Compound	Symmetry	Case	Theory	Remark	Result
(111)-oriented Cu surface	-	film thickness 10.5 Å	PBE	-	DOS within ~0.2 eV of E_F 0.326 states/eV per atom
NaAuO2	No. 12	-	LDA	doubtful: it includes the strain energy of another functional's geometry	heat of formation -1.00 eV atom⁻¹
MoN	No. 194	-	PBE	-	DOS within ~0.4 eV of E_F 0.401 states/eV per atom
(0001)-oriented α-Ti surface	-	film thickness 13.9 Å	LDA	-	DOS within ~0.2 eV of E_F 1.536 states/eV per atom